[r2SCAN meta-GGA] Zr4Ni4Ge7 (space group I4/mmm, tetragonal), NM calculation: density = 8.00 g/cm³, cohesive energy = 5.20 eV/atom, states at Fermi level = 0.49 per eV per atom
[r2SCAN+rVV10] BiInO3 (space group Pna21): density = 8.87 g/cm³, energy above competing phases = 20 meV/atom, cohesive energy = 4.36 eV/atom
[r2SCAN+rVV10] B20 ruthenium monosilicide: density = 8.29 g/cm³, energy above competing phases = -77 meV/atom, cohesive energy = 6.41 eV/atom; vs experimental value: density = 8.25 g/cm³ (FeSi type)
[r2SCAN+rVV10] Cu16Cd7NiSn8Te16S16 (space group Fmm2, orthorhombic): density = 5.62 g/cm³, energy above competing phases = 64 meV/atom, cohesive energy = 3.41 eV/atom, states at Fermi level = 0.04 per eV per atom
[r2SCAN+rVV10] CdTe2 (space group Pa-3, cubic): density = 6.62 g/cm³, energy above competing phases = 39 meV/atom, cohesive energy = 2.42 eV/atom
[r2SCAN+rVV10] RbPt2Te3 (space group R-3m, rhombohedral): density = 7.75 g/cm³, energy above competing phases = -23 meV/atom, cohesive energy = 4.08 eV/atom
[r2SCAN meta-GGA] Ba5(BO3)3Cl (space group C2221, orthorhombic): density = 4.82 g/cm³, energy above competing phases = -14 meV/atom, cohesive energy = 6.14 eV/atom
[r2SCAN meta-GGA] Ho5Pt2Te2 (space group Cmcm, orthorhombic): density = 10.39 g/cm³, energy above competing phases = 52 meV/atom, states at Fermi level = 0.76 per eV per atom
[r2SCAN0] Ba24Sr11LuO36 (space group Pmmm, orthorhombic), NM calculation: density = 5.95 g/cm³
[r2SCAN meta-GGA] MgPd12Cd3 (space group Im-3m): density = 10.82 g/cm³, energy above competing phases = 21 meV/atom, cohesive energy = 3.70 eV/atom, states at Fermi level = 0.93 per eV per atom
[r2SCAN+rVV10] Zr2InN MAX phase: density = 7.45 g/cm³, energy above competing phases = -15 meV/atom, cohesive energy = 6.10 eV/atom, states at Fermi level = 0.40 per eV per atom; vs experimental value: density = 7.53 g/cm³ (theoretical density from lattice parameters)
[r2SCAN meta-GGA] AgZn2BO4 (space group I-42m, tetragonal): density = 6.25 g/cm³, energy above competing phases = 45 meV/atom, cohesive energy = 4.52 eV/atom
[r2SCAN+rVV10] BaNi2Sn2 (space group C2/m, monoclinic): density = 7.17 g/cm³, energy above competing phases = 38 meV/atom, cohesive energy = 4.23 eV/atom, states at Fermi level = 0.53 per eV per atom
[r2SCAN+rVV10] ordered CdTe0.25Se0.75 (space group Pmm2, orthorhombic): density = 5.66 g/cm³, energy above competing phases = 8 meV/atom, cohesive energy = 2.64 eV/atom
[DFT (PBEsol)] PdGa5 (space group I4/mcm): density = 7.46 g/cm³, energy above competing phases = -16 meV/atom, states at Fermi level = 0.24 per eV per atom
[r2SCAN+rVV10] La3Pd2Tl3 (space group P-62m, hexagonal): density = 9.75 g/cm³, energy above competing phases = 32 meV/atom, cohesive energy = 4.27 eV/atom, states at Fermi level = 0.71 per eV per atom
[r2SCAN+rVV10] Ni8GaAs2 (space group Immm): density = 9.03 g/cm³, energy above competing phases = 33 meV/atom, cohesive energy = 4.63 eV/atom, states at Fermi level = 0.48 per eV per atom
[r2SCAN+U] NbMo31O48 (space group R3, rhombohedral): density = 6.62 g/cm³, energy above competing phases = 26 meV/atom, states at Fermi level = 0.14 per eV per atom
[r2SCAN meta-GGA] Hf5TaC6 (space group C2/m, monoclinic): density = 12.98 g/cm³, energy above competing phases = -6 meV/atom, cohesive energy = 8.17 eV/atom, states at Fermi level = 0.15 per eV per atom
[r2SCAN meta-GGA] MgAl2SiN4 (space group Pmn21): density = 3.21 g/cm³, energy above competing phases = 4 meV/atom, cohesive energy = 5.59 eV/atom
[r2SCAN+rVV10] ordered In0.75Al0.25As (space group P-43m, cubic): density = 5.23 g/cm³, energy above competing phases = 8 meV/atom, cohesive energy = 3.41 eV/atom
[r2SCAN meta-GGA] Mn3Ni9In3Al (space group Pm-3m, cubic): density = 8.49 g/cm³, energy above competing phases = 78 meV/atom, cohesive energy = 4.12 eV/atom, states at Fermi level = 0.70 per eV per atom
[r2SCAN+rVV10] Ag(SeO3)Cl (space group P-1): density = 4.41 g/cm³, energy above competing phases = 80 meV/atom, cohesive energy = 3.15 eV/atom
[r2SCAN0] Ca23ZnHf4O32 (space group Amm2, orthorhombic): density = 4.32 g/cm³, energy above competing phases = 30 meV/atom